First-principles data

With PBEsol, we obtain for a Ta atom occupying an In lattice site in cubic InAs in F-43m, #216 (in the q = +2 charge state) (remark: from a small supercell, whose images affect the defect strongly; the host's gap nearly or wholly closes in this functional) a radial force constant k_r between Ta and each of its 4 nearest As neighbours of 8.9 eV/Å².